{"formula": "La2SiO5", "sg": "C2/c", "case": "holes", "xc": "HSE06 with spin–orbit coupling", "Seebeck coefficient S at T = 900 K and doping concentration 1e+18 cm⁻³ [μV K⁻¹]": 743, "Seebeck coefficient S at T = 900 K and doping concentration 1e+19 cm⁻³ [μV K⁻¹]": 545, "Seebeck coefficient S at T = 900 K and doping concentration 1e+20 cm⁻³ [μV K⁻¹]": 346, "Seebeck coefficient S at T = 900 K and doping concentration 1e+21 cm⁻³ [μV K⁻¹]": 148}
{"formula": "Ba3SrSn2O6", "sg": "P-3m1, No. 164", "case": "hole-type charge carriers", "xc": "HSE06 with spin–orbit coupling", "Seebeck coefficient S at T = 900 K and doping concentration 1e+18 cm⁻³ [μV K⁻¹]": 642, "Seebeck coefficient S at T = 900 K and doping concentration 1e+19 cm⁻³ [μV K⁻¹]": 444, "Seebeck coefficient S at T = 900 K and doping concentration 1e+20 cm⁻³ [μV K⁻¹]": 253, "Seebeck coefficient S at T = 900 K and doping concentration 1e+21 cm⁻³ [μV K⁻¹]": 102}
{"formula": "Cs3GaSe3", "sg": "P21/c, No. 14", "case": "for T = 300 K", "xc": "r²SCAN+rVV10", "lattice thermal conductivity κL [W/mK]": 0.29, "phonon thermal conductivity of the isotopically pure crystal [W/mK]": 0.29, "lattice thermal conductivity at a grain size of 100 nm [W/mK]": 0.27, "phonon thermal diffusivity Dph [mm²/s]": 0.26, "CV [MJ/(m³ K)]": 1.09, "heat-capacity-weighted mean anharmonic linewidth relative to frequency (%)": 5.9}
{"formula": "CsFeI3", "sg": "C2/c, No. 15", "xc": "r²SCAN+U+rVV10", "averaged Cs self-IFC [N/m]": 15, "averaged Fe self-IFC [N/m]": 58, "averaged I self-IFC [N/m]": 46}
{"formula": "Sr2IrO5", "sg": "Pnma, No. 62", "xc": "HSE06 hybrid DFT", "high-frequency dielectric constant ε∞": 5.22, "refractive index (RI)": 2.29, "optical birefringence": 0.093, "reflectivity below the band gap": 0.153, "optical polarizability [Å³ per formula unit]": 15.1}
{"formula": "Zn2(SeO3)F2", "sg": "Pnma, No. 62", "xc": "r2SCAN meta-GGA", "centre wavenumber of the strongest Raman band [cm-1]": 836, "Raman peak area percent (strongest line)": 43, "differential Raman cross section per unit volume of the strongest line [×10⁻⁹ per cm per sr]": 220, "total Raman scattering efficiency [×10⁻⁹ per cm per sr]": 510, "orientationally averaged clamped-ion permittivity": 3.22}
{"formula": "wurtzite GaAs", "sg": "P63mc", "xc": "r2SCAN meta-GGA", "Ga phonon band center [cm-1]": 175, "As phonon band center [cm-1]": 187}
{"formula": "rock-salt ErSb", "sg": "Fm-3m", "xc": "HSE06 hybrid DFT", "ratio of electrical conductivity to relaxation time at room temperature without doping [×10¹⁸ per Ω m s]": 120, "ratio of electrical conductivity to relaxation time at 600 K without doping [×10¹⁸ per Ω m s]": 120, "ratio of electrical conductivity to relaxation time at 900 K without doping [×10¹⁸ per Ω m s]": 120}
{"formula": "SrGeOS", "sg": "Pbcm, No. 57", "xc": "r2SCAN meta-GGA", "Sr RMS displacement per axis at 0 K [Å]": 0.043, "Ge RMS displacement per axis at 0 K [Å]": 0.043, "O RMS displacement per axis at 0 K [Å]": 0.061, "S RMS displacement per axis at 0 K [Å]": 0.055}
{"formula": "SrP3", "sg": "C2/m, No. 12", "xc": "r2SCAN meta-GGA", "averaged Sr self-IFC [N/m]": 73, "averaged P self-IFC [N/m]": 166}
{"formula": "BaMgBiF", "sg": "P4/nmm", "xc": "r²SCAN with spin–orbit coupling", "remark": "The undoped crystal's own electrons and holes change the coefficient by 10 μV/K or more up to 10¹⁸ per cm³ at 900 K, and the second set's often at heavier doping and lower temperature too. Those values hang on the gap, and on giving electrons and holes the same relaxation time. r2SCAN usually makes a gap too narrow. HSE06 gives these bands a gap of 0.90 eV", "ni at 600 K [per cm³]": 1.3e+16, "ni at 900 K [per cm³]": 3.6e+17}
{"formula": "La3Si2O8F", "sg": "C2/c", "xc": "r2SCAN meta-GGA", "La a-axis RMS displacement at 298 K [Å]": 0.082, "√⟨u_b²⟩ of La at 298 K [Å]": 0.072, "298 K rms displacement ⟨u_c²⟩^(1/2) of lanthanum atoms [Å]": 0.073, "Si a-axis RMS displacement at 298 K [Å]": 0.076, "√⟨u_b²⟩ of Si at 298 K [Å]": 0.069, "298 K rms displacement ⟨u_c²⟩^(1/2) of silicon atoms [Å]": 0.065}
{"formula": "Na3RuH7", "sg": "P42/mnm, No. 136", "case": "hole-type charge carriers", "xc": "r²SCAN with spin–orbit coupling", "remark": "The holes are so heavy that they may hop rather than move in bands, which the calculation assumes", "Seebeck coefficient S at T = 900 K and doping concentration 1e+18 cm⁻³ [μV K⁻¹]": 901, "Seebeck coefficient S at T = 900 K and doping concentration 1e+19 cm⁻³ [μV K⁻¹]": 703, "Seebeck coefficient S at T = 900 K and doping concentration 1e+20 cm⁻³ [μV K⁻¹]": 504, "Seebeck coefficient S at T = 900 K and doping concentration 1e+21 cm⁻³ [μV K⁻¹]": 305}
{"formula": "lithium yttrium molybdate (LiYMo2O8)", "sg": "P-1, No. 2", "xc": "r2SCAN meta-GGA", "electron–LO-phonon coupling constant αe": 11.2, "mean polar LO phonon energy [meV]": 59}
{"formula": "KBiS2", "sg": "R-3m", "case": "at 300 K", "xc": "r²SCAN+rVV10", "50% quantile of the κL-weighted phonon frequency distribution [cm-1]": 56, "90% quantile of the κL-weighted phonon frequency distribution [cm-1]": 139}
{"formula": "SrGe3S4", "sg": "Pm, No. 6", "xc": "r²SCAN with spin–orbit coupling", "remark": "The undoped crystal's own electrons and holes change the coefficient by 10 μV/K or more up to 10¹⁸ per cm³ at 900 K, and the second set's often at heavier doping and lower temperature too. Those values hang on the gap, and on giving electrons and holes the same relaxation time. r2SCAN usually makes a gap too narrow. HSE06 gives these bands a gap of 1.19 eV", "ratio of electrical conductivity to relaxation time at 600 K without doping [×10¹⁸ per Ω m s]": 0.00096, "ratio of electrical conductivity to relaxation time at 900 K without doping [×10¹⁸ per Ω m s]": 0.031}